We ran DFT (PBE) on SnSi3O8 (space group Cmmm) and found that its calculated energy gap is 3.35 eV.
When ZrHfSiO6 (space group P2221) (P2221 order with 0% unlike pairs) is calculated with DFT (PBEsol), the average volume per atom is 20.7 Å^3/atom.
When Mg7Dy13Co4 (space group R3m) is calculated with DFT (PBE), the length of lattice vector a is 9.501 Å and the length of lattice vector c is 23.18 Å.
We ran HSE06@PBE on a sheet of CaZnCl4 and found that its calculated lowest direct bandgap is 5.681 eV.